crystal & symmetry & functional & energy of formation [eV/atom] \\
\hline
PtReN2 & P63/mmc, #194 & GGA-PBEsol & -0.26 \\
KLi3Mg4V4Si16O48 & P-1 & r2SCAN meta-GGA & -2.89 \\